First-principles data

formula & space group & system & theory & result \\
\hline
HfNi$_2$Si$_3$ & I4/mmm & (001) face & RPBE & RPBE adsorption energy of C 1.96 eV; RPBE adsorption energy of O -0.97 eV \\
Ho$_2$NiBi$_2$ & P$\bar{4}$m2 & (001) face & RPBE & RPBE adsorption energy of C 3.98 eV; ΔE$_{ads}$(CH$_3$) at the RPBE level 1.21 eV; RPBE ΔΔE_ads (C − CH$_3$) 2.78 eV \\
TbPtP & P$\bar{6}$m2 & (0001) face & RPBE & RPBE adsorption energy of C 2.79 eV \\
AcNi$_2$Ga$_3$ & Cmcm & (110) face & RPBE & RPBE adsorption energy of C 2.38 eV \\